1. ordered NbVW₀.₅Mo₀.₅ (No. 12): r2SCAN meta-GGA density of states within about 0.2 eV of the Fermi level 0.458 states/eV per atom
2. CrBiMoSb₃ (No. 6), under uniaxial strain of -2.4% in the [100] direction: DFT (PBEsol) density of states within about 0.2 eV of the Fermi level 0.830 states/eV per atom, spin polarisation near the Fermi level -16.41 %, largest spin moment on one atom 2.547 μB, energy relative to the unstrained cell 3.861 meV/atom, uniaxial stress, positive in tension -2.140 GPa
3. PtLiSi (F-43m): DFT (PBEsol) density of states within about 0.2 eV of the Fermi level 0.436 states/eV per atom, mean Fermi velocity 8.354 10⁵ m/s
4. CeIr3B2 (P6/mmm), on the lattice of LuIr3B2: DFT (PBE) (remark: doubtful) density of states within about 0.2 eV of the Fermi level 0.680 states/eV per atom
5. SnPt₂Se₆ (No. 164): DFT-LDA density of states within about 0.2 eV of the Fermi level 0.192 states/eV per atom
6. ordered Hf₀.₂₅Ti₀.₇₅Si₀.₇₅Ge₀.₂₅ (No. 6), (010) plane strained biaxially by -0.8%: DFT (PBEsol) density of states within about 0.2 eV of the Fermi level 0.271 states/eV per atom, energy relative to the unstrained cell 1.991 meV/atom, mean in-plane stress, positive in tension -2.301 GPa
7. ZnB4Sn (Pmmm): DFT-LDA density of states within about 0.2 eV of the Fermi level 0.225 states/eV per atom
8. TaTi₃Si₃Ge (No. 25), (001) plane strained biaxially by -2.4%: DFT (PBEsol) density of states within about 0.2 eV of the Fermi level 0.550 states/eV per atom, energy relative to the unstrained cell 8.595 meV/atom, mean in-plane stress, positive in tension -3.998 GPa
9. Ti₃MoCN (No. 44): r2SCAN meta-GGA density of states within about 0.2 eV of the Fermi level 0.448 states/eV per atom
10. Sc2ZnPb (P4/mmm), +3% uniaxial strain along [100]: DFT (PBEsol) density of states within about 0.2 eV of the Fermi level 0.674 states/eV per atom, mean Fermi velocity 3.048 10⁵ m/s, energy relative to the unstrained cell 0.782 meV/atom, uniaxial stress, positive in tension 0.084 GPa
11. Ag₃Au₃Sn₂ (No. 160): LAK density of states within about 0.2 eV of the Fermi level 0.227 states/eV per atom
12. SnCdTe₂ (No. 166): RPBE density of states within about 0.2 eV of the Fermi level 0.240 states/eV per atom, mean Fermi velocity 6.104 10⁵ m/s